Computed values

Formula & Symmetry & Functional & Result \\
\hline
Hg3In2Se5S & R3 & r2SCAN+rVV10 & average Bader charge of Hg 0.44 e; average Bader charge of In 1.16 e; average Bader charge of Se -0.58 e; average Bader charge of S -0.76 e \\
AgPd$_{3}$La$_{2}$As$_{4}$ & No. 115 & r²SCAN & average Bader charge of La 1.66 e; average Bader charge of Pd -0.45 e; average Bader charge of Ag -0.06 e; average Bader charge of As -0.48 e \\
YRh5As2 & Immm & r²SCAN & average Bader charge of Y 1.83 e; average Bader charge of Rh -0.34 e; average Bader charge of As -0.06 e \\
cubic PbHfO3 & Pm-3m & r²SCAN & average Bader charge of Pb 1.41 e; average Bader charge of Hf 2.71 e; average Bader charge of O -1.37 e \\
PbAgRb$_{2}$Cl$_{6}$ & No. 14 & r2SCAN+rVV10 & average Bader charge of Rb 0.88 e; average Bader charge of Ag 0.75 e; average Bader charge of Pb 1.40 e; average Bader charge of Cl -0.65 e \\
Sr2Ag4InAl3 & P-4m2 & r²SCAN & average Bader charge of Sr 1.40 e; average Bader charge of Ag -1.28 e; average Bader charge of In -0.04 e; average Bader charge of Al 0.79 e \\
AuIrMg$_{2}$ & No. 139 & r²SCAN & average Bader charge of Mg 1.62 e; average Bader charge of Ir -1.81 e; average Bader charge of Au -1.42 e \\
PtSr$_{2}$P$_{2}$ & No. 12 & r²SCAN & average Bader charge of Sr 1.42 e; average Bader charge of Pt -0.89 e; average Bader charge of P -0.97 e \\
BiVO3 & P21/c & r2SCAN+U & average Bader charge of Bi 1.95 e; average Bader charge of V 1.94 e; average Bader charge of O -1.30 e \\
In$_{5}$La$_{4}$Ba & No. 123 & r²SCAN & average Bader charge of Ba 1.10 e; average Bader charge of La 1.20 e; average Bader charge of In -1.18 e \\
GaZn$_{5}$Cu$_{6}$ & No. 65 & r²SCAN & average Bader charge of Cu -0.18 e; average Bader charge of Zn 0.18 e; average Bader charge of Ga 0.14 e \\
U$_{2}$PaRb$_{2}$Se$_{6}$ & No. 12 & r2SCAN+rVV10 & average Bader charge of Rb 0.81 e; average Bader charge of Pa 2.05 e; average Bader charge of U 1.86 e; average Bader charge of Se -1.23 e \\
Au$_{2}$MgF$_{8}$ & No. 14 & r²SCAN & average Bader charge of Mg 1.81 e; average Bader charge of Au 1.59 e; average Bader charge of F -0.62 e \\
BiPdMg$_{3}$ & No. 11 & r²SCAN & average Bader charge of Mg 1.47 e; average Bader charge of Pd -2.70 e; average Bader charge of Bi -1.72 e \\
BiAuNb & No. 139 & r²SCAN & average Bader charge of Nb 0.85 e; average Bader charge of Au -0.91 e; average Bader charge of Bi 0.06 e \\
La8CN3 & C2/m & r2SCAN+rVV10 & average Bader charge of La 0.95 e; average Bader charge of C -1.99 e; average Bader charge of N -1.82 e \\